{"formula": "Y5TiZn6", "sg": "Immm", "xc": "PET-MAD-S 1.6 (machine-learned potential)", "bulk elastic modulus [GPa]": 63}
{"formula": "orthorhombic SrInSn4", "sg": "Immm, #71", "xc": "WC", "remark": "doubtful: it includes the strain energy of another functional's geometry", "ΔH_f [eV atom⁻¹]": -0.32}